DFT results

Compound, Symmetry, Functional, Bulk modulus [GPa]
tetragonal Fe5Ni2Pd2Pt, "P4mm, no. 99", GGA-PBEsol, 212
tetragonal Al6Co2Pt2RhRu, "I4mm, no. 107", SevenNet-0 (machine-learned potential), 189
tetragonal Fe3Ta2Zr, "P4/mmm, no. 123", SevenNet-l3i5 (machine-learned potential), 178
NaMg2AlSeS3, Cm, MACE-MPA-0 (machine-learned potential), 44
orthorhombic yttrium monosilicide, "Cmcm, no. 63", r²SCAN, 89
Sr2AgCuO4, P4/mmm, GGA-PBEsol, 113
hexagonal MoNi3, "P63/mmc, no. 194", SevenNet-l3i5 (machine-learned potential), 227
tetragonal NiRhTaZn, "I-4m2, no. 119", PET-OMat-S (machine-learned potential), 199